1. V_O–N pair near the monoclinic HfO2(001)/amorphous SiO2 heterointerface, located in the monoclinic-phase HfO2, 1.5 Å off interface #1: DFT-r2SCAN (remark: one site in one model; a lower state of another sort isn't counted; not checked against measurements) passivation reaction energy (negative if exothermic) exchanging atoms with N2 molecules (Fermi level at mid-gap of monoclinic HfO2) -1.45 eV, passivation reaction energy (negative if exothermic) from NH3, releasing 3/2 H2 (Fermi level at mid-gap of monoclinic HfO2) -0.46 eV
2. O vacancy with added N near the amorphous ZrO2/amorphous SiO2 interface, 1.2 Å into the a-ZrO2 from interface 1: DFT-r2SCAN (remark: one site in one model; the defect moves or rebonds away from this site; a lower structure may be missing; not checked against measurements) passivation reaction energy (negative if exothermic) exchanging atoms with N2 molecules (Fermi level at mid-gap of amorphous ZrO2) 1.77 eV, passivation reaction energy (negative if exothermic) from NH3, releasing 3/2 H2 (Fermi level at mid-gap of amorphous ZrO2) 2.76 eV
3. O vacancy with added N near the amorphous HfO2/amorphous In2O3 interface, 5.4 Å into the a-HfO2 from interface 1: DFT-HSE06 (remark: one site in one model; a nearby site is lower; a lower state of another sort isn't counted; a lower structure may be missing; the passivant doesn't stay bonded at the defect; includes a wider rearrangement of the stack; an unsure charge correction; not checked against measurements) passivation reaction energy (negative if exothermic) exchanging atoms with N2 molecules (Fermi level at mid-gap of amorphous In2O3) 0.07 eV, passivation reaction energy (negative if exothermic) from NH3, releasing 3/2 H2 (Fermi level at mid-gap of amorphous In2O3) 1.18 eV
4. O vacancy with added N near the amorphous Al2O3/amorphous InGaZnO4 interface, 6.6 Å into the a-InGaZnO4 from interface 2: DFT-HSE06 (remark: one site in one model; a lower structure may be missing; the defect moves or rebonds away from this site; includes a wider rearrangement of the stack; an unsure charge correction; not checked against measurements) passivation reaction energy (negative if exothermic) exchanging atoms with N2 molecules (Fermi level at mid-gap of amorphous InGaZnO4) -0.35 eV, passivation reaction energy (negative if exothermic) from NH3, releasing 3/2 H2 (Fermi level at mid-gap of amorphous InGaZnO4) 0.77 eV